Relaxed structures from a DFT study of interstitial H near the interface of SiO2 on Si0.75Ge0.25(110) strained to Si

They can include metastable forms and reference structures, such as a clean host or a free molecule. Learned potentials proposed many of the starting structures, and made any amorphous part.

A periodic cell (Ge24H7O73Si128, charge +1), relaxed in HSE06:
232
Lattice="10.8886 0 0 0 11.5491 0 -0.1192 0.8476 31.2664" pbc="T T T"
Si 1.51 0.322 0.63
Si 1.522 4.087 0.561
Si 7.97 6.082 0.624
Si 7.936 2.173 0.664
Si 2.865 6.039 0.678
Si 1.472 7.904 0.657
Si 2.736 9.881 0.725
Si 2.911 2.2 0.803
Si 6.684 4.143 0.847
Si 6.72 8.04 0.839
Si 8.075 9.947 0.801
Si 6.637 0.226 0.88
Si 0.001 0.304 2.505
Si 9.498 2.206 2.476
Si 0.018 4.124 2.463
Si 9.492 6.023 2.464
Ge 0.012 7.95 2.57
Si 9.54 9.926 2.617
Si 4.023 6.051 2.718
Si 3.991 9.906 2.71
Si 5.347 0.248 2.804
Si 4.054 2.182 2.811
Ge 5.401 4.13 2.821
Ge 5.397 7.995 2.794
Si 1.227 0.269 4.543
Si 8.154 2.195 4.475
Si 1.278 4.164 4.497
Si 8.196 6.043 4.493
Si 6.782 0.29 4.631
Si 2.66 6.05 4.608
Si 1.29 7.943 4.613
Ge 2.635 9.901 4.642
Ge 8.179 9.902 4.601
Ge 2.6 2.199 4.654
Si 6.854 4.132 4.667
Si 6.82 7.943 4.676
Si 10.837 0.241 6.508
Ge 9.457 2.168 6.487
Ge 10.858 4.151 6.504
Si 4.068 6.042 6.51
Si 9.487 6.089 6.463
Si 10.85 7.979 6.549
Si 5.444 0.257 6.565
Ge 4.061 2.206 6.601
Si 5.454 4.144 6.552
Si 5.42 7.97 6.571
Si 4.071 9.897 6.564
Si 9.499 9.886 6.583
Ge 8.102 6.061 8.412
Ge 1.326 0.263 8.472
Si 6.774 0.265 8.491
Si 2.682 2.218 8.542
Si 8.106 2.188 8.469
Si 1.317 4.104 8.498
Si 6.757 4.099 8.483
Ge 2.698 6.049 8.481
Si 1.32 7.997 8.473
Si 6.728 8.004 8.526
Si 2.722 9.87 8.495
Si 8.124 9.896 8.497
Si 9.463 2.185 10.396
Si -0.039 4.081 10.426
Ge 5.395 4.121 10.443
Si 4.054 6.082 10.443
Ge 9.522 6.061 10.385
Si -0.012 8.021 10.418
Si 9.479 9.897 10.418
Ge 5.382 11.813 10.442
Si 10.824 11.817 10.435
Si 3.988 2.201 10.477
Si 5.407 7.982 10.482
Si 4.016 9.857 10.46
Si 8.106 2.186 12.322
Si 1.323 11.805 12.345
Si 2.647 2.193 12.405
Si 1.279 4.096 12.381
Si 6.762 4.094 12.389
Ge 2.637 6.059 12.364
Ge 8.116 6.051 12.372
Si 1.276 8.02 12.386
Si 6.704 7.974 12.449
Si 2.672 9.894 12.389
Ge 8.125 9.891 12.4
Si 6.742 11.838 12.405
Si 4.009 2.202 14.324
Ge 9.495 2.197 14.258
Si -0.036 4.145 14.338
Si 5.395 4.088 14.288
Si 9.515 6.076 14.294
Si -0.031 7.979 14.344
Si 3.997 9.914 14.342
Ge 0.012 11.778 14.344
Si 5.343 11.828 14.295
Ge 4.015 6.037 14.381
Si 5.362 8.016 14.4
Si 9.475 9.863 14.377
Ge 8.072 2.138 16.206
Si 6.74 4.115 16.187
Ge 8.053 6.111 16.166
Si 8.046 9.924 16.243
Si 6.646 11.78 16.226
Si 2.779 2.189 16.33
Si 1.291 4.012 16.292
Ge 1.345 7.966 16.328
Si 2.734 9.909 16.34
Si 1.401 11.839 16.304
Si 2.669 5.937 16.377
Si 6.638 8.045 16.385
Si 9.489 6.346 18.016
Si 9.398 10.112 18.128
Si 5.595 4.076 18.199
Si 0.049 4.547 18.223
Si 10.762 8.223 18.213
Si 5.403 11.753 18.228
Si 0.047 11.886 18.206
Si 9.248 1.938 18.258
Si 4.173 2.201 18.26
Si 4.101 5.923 18.266
Si 5.262 7.94 18.376
Si 3.948 9.945 18.376
O 9.533 3.582 18.826
H 8.285 1.552 19.304
O 6.84 3.968 19.332
O 8.613 5.965 19.395
H 3.28 2.262 19.454
O 8.555 10.173 19.54
O 0.986 4.538 19.55
O 6.367 11.648 19.554
O 0.874 11.708 19.607
O 3.243 5.872 19.664
O 3.032 10.227 19.726
Si 8.306 4.436 19.763
O 6.069 7.676 19.802
Si 1.95 5.445 20.509
Si 0.27 8.043 20.519
Si 7.422 10.843 20.471
Si 1.739 10.729 20.576
O 1.143 6.752 20.978
O 0.928 9.419 21.038
H 9.82 7.937 21.112
O 8.682 4.096 21.261
Si 6.116 8.17 21.338
O 6.714 9.669 21.312
O 8.056 11.91 21.499
O 2.39 4.59 21.783
O 2.007 11.528 21.929
O 4.641 8.227 22.008
O 6.991 7.175 22.283
O 4.899 3.99 22.5
O 3.034 2.164 22.603
Si 3.313 3.737 22.775
Si 8.835 4.596 22.803
O 9.227 6.168 22.906
Si 7.663 0.834 22.997
O 6.538 1.985 22.957
Si 2.071 1.005 23.173
Si 6.072 3.433 23.484
O 9.999 3.73 23.472
O 7.382 4.379 23.484
Si 8.126 7.237 23.46
O 0.665 1.648 23.641
Si 4.458 8.346 23.618
O 8.43 8.828 23.652
O 8.976 1.334 23.754
O 7.032 11.138 23.765
O 3.244 9.321 23.981
Si 10.191 2.287 24.192
O 4.103 6.879 24.217
O 5.853 8.894 24.24
O 2.977 4.086 24.319
Si 7.253 9.689 24.403
O 2.696 11.804 24.461
O 0.822 10.088 24.828
H 0.399 9.235 24.919
O 5.427 3.376 24.975
O 7.881 6.764 25.003
Si 2.416 10.291 24.98
Si 3.984 3.834 25.573
O 10.109 2.507 25.794
Si 3.631 6.711 25.764
O 2.028 6.934 25.887
O 7.618 9.92 25.955
O 10.31 7.121 26.126
O 9.079 4.848 26.344
O 4.079 5.263 26.328
Si 8.833 6.44 26.281
H 6.693 12.257 26.431
O 3.395 2.693 26.534
O 2.905 10.049 26.506
O 4.394 7.874 26.565
Si 9.478 3.416 26.978
Si 0.818 7.029 26.952
Si 6.803 10.904 26.975
O 5.349 10.282 27.2
Si 4.104 9.292 27.287
O 8.134 7.021 27.611
O 8.152 2.788 27.667
O 1.44 1.323 27.784
Si 2.716 2.298 27.939
O 0.874 5.782 27.942
O 1.007 8.327 27.875
O 10.52 3.574 28.204
O 7.533 10.934 28.411
O 9.925 12.056 28.558
O 2.22 3.656 28.672
O 9.708 9.464 28.729
Si 0.825 4.454 28.831
O 3.877 8.885 28.838
O 3.778 1.503 28.863
O 7.403 4.955 28.934
Si 7.476 3.361 29.025
Si 7.436 6.552 28.988
Si 0.601 12.14 28.956
O 5.955 2.855 29.119
O 5.929 7.143 29.08
Si 0.382 9.206 29.059
O 1.156 10.627 29.119
Si 8.969 10.857 29.094
Si 4.778 7.988 29.849
Si 4.82 2.08 29.95
O 8.328 2.933 30.346
O 8.32 6.989 30.287
O 0.726 1.34 30.387
O 0.586 4.821 30.385
O 0.507 8.535 30.519
O 3.79 6.992 30.659
O 8.852 10.949 30.696
O 5.523 0.92 30.821
O 4.001 3.06 30.939
O 5.527 8.998 30.859
H 3.572 10.745 30.862
H 5.589 5.025 30.999

A periodic cell (Ge24H7O73Si128, charge +1), relaxed in HSE06:
232
Lattice="10.8886 0 0 0 11.5491 0 -0.1192 0.8476 31.2664" pbc="T T T"
Si 1.5 0.327 0.644
Si 1.514 4.1 0.559
Si 7.965 6.083 0.647
Si 7.935 2.17 0.653
Si 2.864 6.045 0.686
Si 1.467 7.907 0.669
Si 2.728 9.887 0.729
Si 2.904 2.208 0.79
Si 8.066 9.943 0.816
Si 6.631 0.227 0.869
Si 6.684 4.141 0.855
Si 6.711 8.04 0.857
Si 0.001 0.31 2.519
Si 9.496 2.209 2.47
Si 0.017 4.127 2.463
Si 9.494 6.028 2.476
Ge 0.012 7.956 2.582
Si 9.54 9.932 2.625
Si 4.027 6.054 2.721
Si 3.989 9.912 2.712
Si 5.346 0.254 2.797
Si 4.05 2.187 2.802
Ge 5.402 4.131 2.827
Ge 5.391 8 2.807
Si 8.157 2.2 4.469
Si 1.282 4.168 4.493
Si 8.2 6.049 4.5
Si 1.233 0.276 4.55
Si 6.784 0.296 4.625
Si 2.663 6.053 4.607
Si 1.296 7.948 4.619
Ge 2.639 9.908 4.648
Ge 8.182 9.911 4.605
Ge 2.606 2.205 4.652
Si 6.859 4.136 4.671
Si 6.825 7.95 4.68
Si 10.845 0.249 6.512
Ge 9.463 2.175 6.479
Ge -0.025 4.157 6.496
Si 4.08 6.049 6.501
Si 9.495 6.096 6.466
Si 5.454 0.263 6.562
Ge 4.073 2.214 6.594
Si 5.466 4.151 6.559
Si 5.43 7.977 6.572
Si 10.858 7.986 6.554
Si 4.081 9.904 6.568
Si 9.509 9.894 6.582
Ge 8.116 6.069 8.419
Ge 1.344 0.273 8.468
Si 6.787 0.271 8.487
Si 2.697 2.228 8.533
Si 8.118 2.195 8.462
Si 1.331 4.112 8.479
Si 6.769 4.107 8.493
Ge 2.712 6.057 8.466
Si 1.334 8.004 8.475
Si 6.743 8.014 8.524
Si 2.735 9.878 8.502
Si 8.139 9.904 8.494
Si 9.483 2.193 10.38
Si -0.018 4.089 10.405
Si 4.073 6.094 10.419
Ge 9.542 6.069 10.389
Si 0.01 8.03 10.424
Si 9.507 9.908 10.406
Ge 5.397 11.821 10.439
Si 10.847 11.826 10.428
Si 4.005 2.208 10.466
Ge 5.41 4.131 10.457
Si 5.424 7.993 10.475
Si 4.03 9.866 10.469
Si 8.123 2.2 12.301
Si 1.315 4.105 12.343
Ge 2.663 6.075 12.333
Si 1.341 11.81 12.343
Si 2.672 2.193 12.394
Si 6.778 4.104 12.41
Ge 8.134 6.061 12.374
Si 1.297 8.031 12.397
Si 6.739 7.997 12.429
Si 2.701 9.903 12.414
Ge 8.152 9.908 12.377
Si 6.767 11.844 12.394
Ge 9.526 2.23 14.221
Si 4.055 2.184 14.299
Si 5.41 4.092 14.319
Si 0.009 4.166 14.291
Ge 4.081 6.079 14.31
Si 9.529 6.071 14.298
Si -0.034 7.99 14.345
Ge 0.004 11.78 14.327
Si 5.406 11.828 14.311
Si 5.423 8.034 14.385
Si 4.031 9.919 14.38
Si 9.475 9.863 14.368
Ge 8.112 2.193 16.172
Si 1.451 4.12 16.153
Si 2.717 6.062 16.249
Ge 8.079 6.055 16.186
Si 8.062 9.892 16.248
Si 2.812 2.216 16.278
Si 6.695 4.122 16.271
Si 6.726 11.801 16.251
Si 1.427 11.878 16.255
Ge 1.295 7.995 16.353
Si 6.675 8.004 16.386
Si 2.742 9.92 16.389
Si 9.47 2.596 18.071
Si 0.208 4.249 18.085
Si 9.494 5.969 18.067
Si 4.129 2.191 18.242
Si 3.988 6.017 18.199
Si 9.374 9.872 18.165
Si 0.16 11.481 18.168
Si 5.465 11.807 18.225
Si 5.402 4.157 18.254
Si 10.699 7.947 18.28
Si 5.298 7.935 18.377
Si 4.045 9.968 18.4
H 10.078 1.184 18.557
O 8.472 2.913 19.3
H 3.192 2.162 19.402
O 8.563 5.617 19.38
O 1.034 4.3 19.509
O 3.033 6.007 19.536
O 6.47 11.747 19.523
O 6.301 4.273 19.638
O 8.582 10.17 19.567
O 0.963 11.408 19.561
O 6.103 7.674 19.804
O 3.242 10.235 19.825
Si 7.876 4.276 19.969
Si 1.901 5.315 20.447
Si 7.449 10.885 20.473
Si 0.304 7.9 20.577
Si 1.872 10.57 20.629
O 0.965 6.489 21.034
O 1.193 9.171 21.036
H 9.874 8.01 21.222
Si 6.136 8.196 21.334
O 6.679 9.719 21.274
O 8.262 4.179 21.497
O 8.095 11.921 21.521
O 2.543 4.501 21.66
O 1.954 11.467 21.944
O 4.663 8.226 22.012
O 7.031 7.23 22.29
O 3.095 2.094 22.572
O 4.971 3.958 22.585
Si 3.378 3.674 22.745
Si 7.718 0.831 23.03
O 6.64 2.021 23.038
Si 8.728 4.612 22.968
O 9.204 6.165 23.037
Si 2.087 0.981 23.164
O 9.954 3.694 23.434
Si 8.124 7.286 23.508
O 0.713 1.691 23.633
Si 6.096 3.415 23.628
Si 4.473 8.342 23.62
O 8.445 8.876 23.671
O 9.054 1.246 23.802
O 7.371 4.39 23.836
O 7.02 11.15 23.768
O 3.252 9.312 23.976
Si 10.217 2.284 24.191
O 4.112 6.877 24.22
O 2.949 4.042 24.266
O 5.86 8.902 24.252
Si 7.252 9.714 24.424
O 2.694 11.781 24.461
O 0.819 10.066 24.811
H 0.385 9.223 24.937
Si 2.411 10.269 24.977
O 5.347 3.273 25.061
O 7.848 6.863 25.063
Si 3.898 3.802 25.569
O 10.131 2.553 25.789
Si 3.612 6.708 25.757
O 2.012 6.971 25.87
O 7.615 9.951 25.974
O 10.304 7.164 26.146
O 9.082 4.892 26.34
O 4.004 5.24 26.305
Si 8.825 6.486 26.306
H 6.676 0.725 26.489
O 3.256 2.693 26.528
O 2.888 10.021 26.506
O 4.384 7.848 26.584
Si 9.476 3.454 26.967
Si 0.818 7.048 26.955
Si 6.783 10.909 27.002
O 5.329 10.275 27.185
Si 4.093 9.275 27.289
O 8.147 2.817 27.645
O 8.147 7.043 27.654
O 1.39 1.317 27.824
O 0.898 5.781 27.919
O 1.013 8.326 27.905
Si 2.661 2.294 27.964
O 10.497 3.607 28.211
O 7.498 10.901 28.447
O 9.883 12.042 28.579
O 2.19 3.645 28.724
O 9.694 9.446 28.736
Si 0.81 4.475 28.839
O 3.876 8.889 28.847
O 3.763 1.511 28.852
O 7.392 4.963 28.944
Si 7.47 3.368 29.012
Si 7.434 6.559 29.014
Si 0.554 12.133 28.991
O 5.949 2.854 29.102
O 5.929 7.151 29.099
Si 0.366 9.198 29.082
Si 8.943 10.83 29.111
O 1.125 10.627 29.156
Si 4.813 2.083 29.935
Si 4.774 7.994 29.861
O 8.319 2.931 30.333
O 8.319 6.988 30.313
O 0.675 1.336 30.42
O 0.565 4.865 30.388
O 0.49 8.527 30.542
O 3.783 6.995 30.664
O 8.847 10.917 30.714
O 5.519 0.924 30.808
O 4 3.062 30.933
O 5.517 9.002 30.877
H 3.564 10.752 30.865
H 5.586 5.034 31.009

A periodic cell (Ge24H7O73Si128, net moment 1 μB), relaxed in HSE06:
232
Lattice="10.8886 0 0 0 11.5491 0 -0.1192 0.8476 31.2664" pbc="T T T"
Si 1.508 0.324 0.642
Si 1.519 4.095 0.553
Si 7.97 6.081 0.638
Si 7.944 2.17 0.651
Si 2.87 6.042 0.679
Si 1.473 7.904 0.666
Si 2.737 9.883 0.729
Si 2.913 2.206 0.791
Si 6.714 8.037 0.848
Si 8.074 9.94 0.81
Si 6.64 0.225 0.867
Si 6.691 4.139 0.854
Si 0.009 0.303 2.517
Si 9.503 2.203 2.472
Si 0.026 4.121 2.462
Si 9.499 6.021 2.471
Ge 0.019 7.949 2.58
Si 9.546 9.925 2.621
Si 4.033 6.045 2.716
Si 3.998 9.906 2.712
Si 5.356 0.248 2.796
Si 4.057 2.18 2.802
Ge 5.412 4.124 2.829
Ge 5.4 7.992 2.803
Si 8.168 2.19 4.477
Si 1.289 4.158 4.496
Si 8.21 6.038 4.5
Si 1.24 0.266 4.55
Si 6.793 0.286 4.627
Si 2.674 6.042 4.608
Si 1.305 7.937 4.618
Ge 2.649 9.898 4.65
Ge 8.191 9.899 4.606
Ge 2.616 2.195 4.655
Si 6.867 4.126 4.676
Si 6.833 7.938 4.679
Si 10.855 0.235 6.514
Ge 9.471 2.161 6.493
Ge -0.015 4.143 6.503
Si 4.088 6.034 6.508
Si 9.503 6.082 6.47
Si 5.466 0.249 6.567
Ge 4.083 2.2 6.6
Si 5.478 4.137 6.568
Si -0.02 7.972 6.556
Si 5.44 7.962 6.575
Si 4.091 9.89 6.571
Si 9.518 9.88 6.585
Ge 8.129 6.05 8.427
Ge 1.351 0.255 8.472
Si 6.797 0.254 8.496
Si 2.707 2.211 8.54
Si 8.13 2.178 8.483
Si 1.339 4.094 8.491
Si 6.779 4.09 8.506
Ge 2.723 6.038 8.478
Si 1.344 7.986 8.479
Si 6.753 7.994 8.528
Si 2.746 9.861 8.504
Si 8.15 9.886 8.5
Si 9.492 2.173 10.411
Si -0.005 4.066 10.422
Ge 9.555 6.046 10.399
Si 4.081 6.069 10.436
Si 0.024 8.008 10.431
Si 9.515 9.886 10.416
Si -0.031 11.806 10.435
Ge 5.406 11.802 10.447
Si 4.014 2.19 10.474
Ge 5.425 4.109 10.477
Si 5.436 7.969 10.481
Si 4.043 9.843 10.47
Si 8.141 2.176 12.347
Si 1.357 11.787 12.344
Si 2.685 2.174 12.404
Si 1.318 4.079 12.371
Si 6.791 4.078 12.435
Ge 2.678 6.042 12.358
Ge 8.15 6.032 12.386
Si 1.311 8.003 12.405
Si 6.752 7.963 12.434
Si 2.715 9.878 12.414
Ge 8.155 9.886 12.386
Si 6.774 11.827 12.403
Si 4.066 2.175 14.311
Ge 9.52 2.19 14.293
Si 0.008 4.125 14.322
Ge 4.088 6.031 14.348
Si 9.538 6.039 14.315
Si -0.039 7.97 14.339
Ge 0.03 11.761 14.327
Si 5.413 11.815 14.317
Si 5.452 4.056 14.368
Si 5.435 7.991 14.389
Si 4.064 9.887 14.364
Si 9.483 9.852 14.369
Si 1.391 4.074 16.228
Ge 8.092 6.012 16.207
Si 8.062 9.873 16.245
Si 1.463 11.83 16.239
Si 6.745 11.792 16.243
Ge 8.218 2.12 16.331
Si 2.808 2.199 16.28
Si 6.753 4.046 16.328
Si 2.659 6.025 16.25
Ge 1.298 7.99 16.334
Si 2.766 9.89 16.346
Si 6.695 7.975 16.383
Si 9.506 5.969 18.091
Si 9.413 9.958 18.129
Si 0.081 11.697 18.099
Si 4.14 2.2 18.244
Si 0.13 4.143 18.188
Si 3.956 6.036 18.169
Si 10.685 7.98 18.231
Si 5.464 11.807 18.207
Si 5.381 4.196 18.265
Si 9.496 2.362 18.4
Si 5.281 7.945 18.351
Si 4.027 9.98 18.367
O 8.185 3.117 19.082
H 3.195 2.144 19.397
O 8.51 5.767 19.398
O 3.048 6.035 19.54
O 8.594 10.178 19.542
O 0.914 11.533 19.501
O 6.457 11.729 19.517
H 9.764 1.421 19.555
O 1.044 4.329 19.557
O 6.179 4.493 19.695
O 6.075 7.685 19.787
O 3.168 10.258 19.757
Si 7.777 4.418 19.922
Si 7.459 10.877 20.446
Si 1.901 5.374 20.452
Si 0.276 7.954 20.519
Si 1.798 10.652 20.538
O 0.982 6.574 21.018
O 1.095 9.273 20.982
H 9.841 8.017 21.163
Si 6.129 8.2 21.31
O 6.704 9.71 21.269
O 8.273 4.199 21.424
O 8.084 11.918 21.51
O 2.531 4.592 21.701
O 1.941 11.514 21.886
O 4.66 8.247 22
O 7.008 7.225 22.282
O 3.064 2.141 22.55
O 4.956 3.978 22.58
Si 3.36 3.715 22.741
Si 8.723 4.621 22.899
Si 7.7 0.837 23.008
O 6.617 2.023 23.017
O 9.2 6.173 23.007
Si 2.07 1.002 23.116
O 9.941 3.701 23.392
Si 8.117 7.286 23.482
O 0.694 1.695 23.615
Si 6.092 3.426 23.601
Si 4.468 8.353 23.603
O 8.432 8.877 23.654
O 9.029 1.262 23.791
O 7.372 4.398 23.781
O 7.009 11.161 23.765
O 3.237 9.311 23.965
Si 10.2 2.297 24.159
O 4.113 6.887 24.209
O 2.952 4.055 24.278
O 5.845 8.916 24.254
Si 7.244 9.719 24.406
O 2.688 11.797 24.412
H 0.409 9.216 24.836
O 0.817 10.081 24.82
O 7.851 6.863 25.044
Si 2.412 10.293 24.95
O 5.365 3.294 25.05
Si 3.917 3.814 25.563
Si 3.615 6.715 25.744
O 10.124 2.569 25.761
O 2.012 6.964 25.859
O 7.618 9.95 25.958
O 10.303 7.163 26.142
O 9.072 4.898 26.337
O 4.02 5.254 26.303
Si 8.821 6.491 26.289
H 6.687 0.728 26.479
O 3.287 2.702 26.531
O 2.905 10.058 26.482
O 4.374 7.862 26.574
Si 9.478 3.459 26.949
Si 0.82 7.052 26.944
Si 6.795 10.91 26.986
O 5.341 10.28 27.187
Si 4.093 9.293 27.273
O 8.156 2.817 27.641
O 8.14 7.048 27.639
O 1.403 1.325 27.816
O 0.899 5.793 27.923
O 1.026 8.333 27.89
Si 2.676 2.302 27.957
O 10.508 3.61 28.189
O 7.515 10.904 28.43
O 9.898 12.045 28.574
O 2.198 3.653 28.714
O 9.709 9.449 28.73
Si 0.814 4.479 28.828
O 3.878 8.903 28.833
O 3.769 1.514 28.852
O 7.391 4.965 28.934
Si 7.478 3.37 29.007
Si 7.431 6.562 29
Si 0.57 12.137 28.982
O 5.959 2.851 29.101
O 5.926 7.153 29.087
Si 0.382 9.202 29.07
O 1.14 10.63 29.144
Si 8.956 10.832 29.102
Si 4.773 8.003 29.846
Si 4.821 2.083 29.935
O 8.328 2.938 30.328
O 8.317 6.989 30.301
O 0.69 1.336 30.413
O 0.568 4.856 30.381
O 0.506 8.529 30.53
O 3.782 7.003 30.651
O 8.852 10.918 30.705
O 5.527 0.922 30.805
O 4.008 3.062 30.931
O 5.522 9.003 30.866
H 3.568 10.748 30.862
H 5.592 5.03 31.008

A periodic cell (Ge24H7O73Si128, net moment 1 μB), relaxed in HSE06:
232
Lattice="10.8886 0 0 0 11.5491 0 -0.1192 0.8476 31.2664" pbc="T T T"
Si 1.502 0.321 0.642
Si 1.51 4.091 0.554
Si 7.937 2.165 0.654
Si 2.861 6.037 0.683
Si 7.964 6.078 0.651
Si 1.466 7.901 0.665
Si 2.73 9.88 0.727
Si 2.905 2.203 0.791
Si 8.067 9.939 0.812
Si 6.632 0.222 0.869
Si 6.685 4.135 0.855
Si 6.71 8.035 0.855
Si 0.003 0.303 2.517
Si 9.498 2.203 2.47
Si 0.019 4.121 2.462
Si 9.495 6.022 2.476
Ge 0.014 7.95 2.58
Si 9.54 9.926 2.621
Si 4.024 6.046 2.718
Si 3.991 9.906 2.71
Si 5.348 0.248 2.797
Si 4.05 2.18 2.802
Ge 5.403 4.124 2.825
Ge 5.392 7.993 2.806
Si 1.234 0.268 4.549
Si 8.161 2.192 4.472
Si 1.284 4.161 4.494
Si 8.203 6.042 4.5
Si 6.786 0.289 4.625
Si 2.666 6.046 4.608
Si 1.299 7.942 4.617
Ge 2.643 9.902 4.647
Ge 8.185 9.903 4.604
Ge 2.609 2.198 4.653
Si 6.861 4.129 4.668
Si 6.827 7.942 4.679
Si 10.849 0.241 6.513
Ge 9.466 2.167 6.485
Ge -0.02 4.149 6.499
Si 4.082 6.041 6.504
Si 9.498 6.088 6.467
Si 5.459 0.256 6.564
Ge 4.076 2.206 6.594
Si 5.47 4.143 6.555
Si 5.434 7.969 6.573
Si 10.862 7.979 6.552
Si 4.085 9.897 6.566
Si 9.511 9.886 6.582
Ge 8.121 6.06 8.419
Ge 1.347 0.264 8.471
Si 6.791 0.264 8.491
Si 2.702 2.218 8.534
Si 8.124 2.187 8.47
Si 1.336 4.104 8.485
Si 6.773 4.098 8.487
Ge 2.717 6.049 8.473
Si 1.339 7.996 8.473
Si 6.747 8.005 8.525
Si 2.741 9.871 8.499
Si 8.143 9.896 8.496
Si 9.488 2.184 10.393
Si -0.012 4.081 10.412
Ge 5.415 4.121 10.448
Si 4.078 6.085 10.429
Ge 9.546 6.059 10.39
Si 0.014 8.02 10.42
Si 9.511 9.899 10.408
Si -0.036 11.817 10.434
Ge 5.407 11.812 10.447
Si 4.009 2.199 10.467
Si 5.432 7.985 10.479
Si 4.037 9.858 10.464
Si 8.14 2.189 12.325
Ge 2.671 6.066 12.348
Si 2.673 2.184 12.392
Si 1.317 4.098 12.354
Si 6.789 4.09 12.391
Ge 8.14 6.05 12.376
Si 1.3 8.019 12.391
Si 6.749 7.989 12.433
Si 2.7 9.892 12.4
Ge 8.166 9.898 12.385
Si 1.343 11.8 12.351
Si 6.777 11.835 12.405
Si 4.054 2.173 14.294
Ge 9.532 2.22 14.259
Si 5.417 4.075 14.286
Si 0.018 4.155 14.307
Ge 4.097 6.067 14.324
Si 9.537 6.063 14.298
Si -0.023 7.976 14.341
Ge 0.025 11.78 14.348
Si 5.397 11.812 14.31
Si 5.429 8.032 14.387
Si 4.028 9.907 14.358
Si 9.492 9.863 14.374
Ge 8.147 2.183 16.226
Si 1.45 4.084 16.176
Si 6.737 4.101 16.201
Ge 8.078 6.065 16.18
Si 6.719 11.81 16.241
Si 2.8 2.174 16.266
Si 2.745 6.008 16.281
Ge 1.328 7.959 16.335
Si 2.718 9.904 16.338
Si 8.077 9.916 16.251
Si 1.396 11.845 16.316
Si 6.689 8.026 16.388
Si 9.514 6.039 18.041
Si 0.165 4.269 18.091
Si 9.422 9.999 18.149
Si 4.148 2.175 18.212
Si 5.512 4.079 18.19
Si 4.081 5.952 18.213
Si 10.701 8.024 18.216
Si 5.418 11.747 18.213
Si 0.023 11.823 18.218
Si 9.228 1.911 18.329
Si 5.29 7.933 18.374
Si 3.969 9.939 18.351
H 8.154 1.079 18.911
O 9.155 3.214 19.35
H 3.226 2.207 19.385
O 6.587 4.016 19.449
O 8.584 5.772 19.387
O 1.041 4.386 19.484
O 8.528 10.118 19.534
O 3.169 5.925 19.579
O 0.875 11.626 19.61
O 6.282 11.573 19.602
O 3.093 10.239 19.727
O 6.083 7.681 19.816
Si 8.1 4.319 19.908
Si 1.936 5.353 20.435
Si 0.286 7.945 20.506
Si 7.417 10.823 20.466
Si 1.766 10.667 20.566
O 1.073 6.6 20.979
O 1.027 9.3 20.995
H 9.85 7.925 21.15
Si 6.132 8.167 21.352
O 6.749 9.655 21.359
O 8.253 4.249 21.483
O 8.049 11.91 21.484
O 2.481 4.521 21.693
O 1.981 11.479 21.935
O 4.65 8.23 22.015
O 6.986 7.181 22.334
O 3.091 2.114 22.593
O 4.947 3.988 22.574
Si 3.353 3.698 22.747
Si 7.692 0.838 22.987
O 6.615 2.031 22.998
Si 8.728 4.629 22.957
O 9.206 6.179 23.07
Si 2.083 0.984 23.151
O 9.954 3.707 23.424
Si 8.101 7.279 23.524
O 0.703 1.687 23.627
Si 6.085 3.426 23.596
Si 4.454 8.35 23.617
O 9.035 1.265 23.748
O 8.416 8.87 23.681
O 7.37 4.384 23.823
O 7.011 11.172 23.768
O 3.216 9.297 23.979
Si 10.203 2.286 24.162
O 4.112 6.881 24.225
O 2.941 4.063 24.278
O 5.826 8.931 24.263
Si 7.228 9.729 24.412
O 2.68 11.784 24.46
H 0.389 9.206 24.843
O 0.801 10.069 24.844
O 5.346 3.277 25.038
Si 2.396 10.274 24.975
O 7.826 6.859 25.083
Si 3.905 3.807 25.562
O 10.104 2.541 25.767
Si 3.614 6.705 25.758
O 2.011 6.956 25.874
O 7.597 9.964 25.965
O 10.299 7.154 26.145
O 9.073 4.887 26.344
O 4.019 5.24 26.311
Si 8.818 6.481 26.308
H 6.648 0.733 26.495
O 3.273 2.694 26.527
O 2.889 10.031 26.504
O 4.376 7.848 26.591
Si 9.47 3.443 26.952
Si 0.813 7.043 26.951
Si 6.772 10.915 26.999
O 5.326 10.272 27.21
Si 4.085 9.277 27.291
O 8.145 2.81 27.645
O 8.154 7.04 27.664
O 1.398 1.315 27.816
O 0.886 5.781 27.927
O 1.012 8.323 27.899
Si 2.668 2.294 27.956
O 10.502 3.592 28.191
O 7.503 10.912 28.438
O 9.89 12.043 28.575
O 2.191 3.644 28.715
O 9.695 9.449 28.731
Si 0.805 4.466 28.831
O 3.866 8.884 28.85
O 3.764 1.509 28.851
O 7.391 4.959 28.946
Si 7.471 3.364 29.012
Si 7.434 6.555 29.017
Si 0.562 12.132 28.984
O 5.951 2.85 29.104
O 5.927 7.146 29.099
Si 0.367 9.197 29.074
O 1.128 10.624 29.147
Si 8.945 10.834 29.105
Si 4.813 2.08 29.936
Si 4.77 7.99 29.859
O 8.322 2.927 30.332
O 8.318 6.983 30.316
O 0.684 1.333 30.414
O 0.558 4.844 30.383
O 0.49 8.527 30.535
O 3.783 6.987 30.662
O 8.846 10.918 30.707
O 5.519 0.92 30.807
O 3.999 3.059 30.931
O 5.515 8.997 30.874
H 3.561 10.747 30.859
H 5.591 5.028 31.005
